First-principles data

## ordered ScGa0.5Al0.5O3 [R3]
PBEsol results
volume: 10.3 Å³/atom

## Si7C4Ge3 [Imm2], -2.4% biaxial strain in the (001) plane
PBEsol results
volume: 13.4 Å³/atom